r2SCAN run on CsAuCdSe2 [Cmme] finished: mean electronic relative permittivity = 5.116, long-wavelength refractive index (mean over directions) = 2.262
HSE06 run on ScGaAl2N4 [P-42m], -4.5% uniaxial strain along [001], other dimensions held finished: calculated smallest direct gap = 4.774 eV
LDA run on V2Os [P-3m1] finished: density of states within about 0.2 eV of the Fermi level = 0.577 states/eV per atom
r2SCAN run on NaH3N3C3O3Cl [R3m], -1.5% biaxial strain in the (0001) plane finished: energy relative to the unstrained cell = 1.238 meV/atom, mean in-plane stress, positive in tension = -0.993 GPa
HSE06 run on CaRu3SnGe [P-6m2] (remark: doubtful) finished: volume = 18.6 Å³ per atom
r2SCAN run on Rb2KCu3Cl6 [C2/m] finished: electron effective mass = 0.65 electron masses
SCAN+rVV10 run on TiV2WN4 [P3m1] finished: volume = 9.2 Å³ per atom
PBEsol run on BeCd2Hg2Te5 [P1] finished: hole mass (harmonic mean over directions) = 0.118 m_e, highest zone-centre vibration of the computed cell = 421.9 cm⁻¹, energy of mixing from BeCd4Te5 and BeHg4Te5 in the I-4 structure = 1.834 meV/atom
PET-MAD-S 1.6 (machine-learned potential) run on Ba2SrSc [P4mm] finished: shear modulus (Hill average) = 8.98 GPa, Young's modulus (Hill average) = 22.06 GPa, elastic constant C11 = 21.77 GPa, elastic constant C12 = 10.30 GPa, elastic constant C13 = 9.66 GPa, elastic constant C33 = 19.04 GPa
r2SCAN run on ZnSnTeO6 [P312] finished: calculated band gap = 2.09 eV
r2SCAN run on ZnYGaSe2STe [P1] (remark: doubtful: it relaxed to a cell whose proportions differ from the given one's by over 8%) finished: lowest optical phonon at the zone centre (negative if imaginary) = 50.87 cm⁻¹, mean electronic relative permittivity = 6.343, long-wavelength refractive index (mean over directions) = 2.518
r2SCAN run on Cd2Ga2O5 [R3m], on the lattice of Zn2Ga2O5 finished: mean distance to the nearest neighbour = 1.941 Å, mean distance from the Cd site to its 4 nearest neighbours = 2.041 Å
DD-RSH-CAM run on MgS [F-43m] finished: calculated band gap = 5.53 eV
r2SCAN run on Cs4Ca2Te3S [Cm], +3% shear strain between [001] and [010] finished: energy relative to the unstrained cell = 0.297 meV/atom, shear stress = 0.091 GPa
r2SCAN run on TiCo4Ag3 [I4/mmm] (remark: doubtful) finished: volume = 14.0 Å³ per atom
r2SCAN run on Ba2H3Br [P-3m1] finished: lowest optical phonon at the zone centre (negative if imaginary) = 69.77 cm⁻¹, mean electronic relative permittivity = 3.932, long-wavelength refractive index (mean over directions) = 1.983